Computed values

Formula, Symmetry, Functional, Mean density of states in a window of roughly ±0.4 eV centred on EF [states/eV per atom], Spin polarisation near the Fermi level [%], Maximum local spin moment [μB]
CoNi4Ru2Al4, "P3m1, trigonal", GGA-PBEsol, 0.947, -8.91, 0.299